Simulation summary

Q: What does HSE give for TaAu5 [Cmmm]?
A: The bulk elastic modulus is 165 GPa.